Computed values

Task: estimate the RPBE at r2SCAN's lattice result for a nearest-neighbor V_{O}–P_{Si} pair in α-quartz silicon(IV) oxide (C1 geometry, q = +1).
Answer: mean separation of the defect's phosphorus atom from 3 neighbouring oxygen atoms 1.576 angstrom